{"formula": "cyclo[CCCH2CH2CHCHCH2CH]* → cyclo[CCCH2CHCHCHCH2CH]* + H* on Rh(211)", "xc": "optB88-vdW//rev-vdW-DF2", "remark": "the same calculation in rev-vdW-DF2 missed its lab check", "activation energy from the adsorbed reactant [eV]": 0.73}
{"formula": "loss of one H atom from adsorbed SiHF to the Mo(321) surface, leaving SiF* and H*", "xc": "RPBE//rev-vdW-DF2", "activation energy from the adsorbed reactant [eV]": 0.01}
{"formula": "the reaction CH3Cl* → CH3* + Cl* on Si-terminated CoSi2(111)", "xc": "r²SCAN+rVV10//rev-vdW-DF2", "remark": "the same calculation in rev-vdW-DF2 missed its lab check", "activation energy from the adsorbed reactant [eV]": 1.00, "apparent activation barrier, referenced to the gas-phase reactant [eV]": 0.70}
{"formula": "cyclo[C(C(CH2)(CH3))CH(O)CHC(CH2)CHCH](ads) → cyclo[C(C(CH2)2)CH(O)CHC(CH2)CHCH](ads) + H(ads) on Ru(0001)", "xc": "RPBE//rev-vdW-DF2", "activation energy from the adsorbed reactant [eV]": 0.17}
{"formula": "reaction C2* → 2 C* on Si-terminated hexagonal MoSi2(10-11)", "xc": "rev-vdW-DF2", "remark": "this method missed its lab check; the surface itself rearranges; a lower path, on which other bonds change too, may exist", "activation energy from the adsorbed reactant [eV]": 2.15}
{"formula": "splitting of chemisorbed or physisorbed Al(CH3)3I into Al(CH3)2I* + CH3* on aluminum-terminated θ-CuAl2(001)", "xc": "optB88-vdW//rev-vdW-DF2", "remark": "the same calculation in rev-vdW-DF2 missed its lab check", "activation energy from the adsorbed reactant [eV]": 0.34}
{"formula": "the reaction Mo(NH3)Cl5* → MoCl5* + NH3* on Mo/N-terminated β-Mo2N(001)", "xc": "optB88-vdW//rev-vdW-DF2", "remark": "the same calculation in rev-vdW-DF2 missed its lab check; only an estimate, as no saddle converged", "activation energy from the adsorbed reactant [eV]": 0.51}
{"formula": "elementary step CH3I* → CH3* + I* at the Ni/Si-terminated (111) surface of NiSi", "xc": "optB88-vdW//rev-vdW-DF2", "remark": "the same calculation in rev-vdW-DF2 missed its lab check", "activation energy from the adsorbed reactant [eV]": 0.61, "apparent activation barrier, referenced to the gas-phase reactant [eV]": -0.03}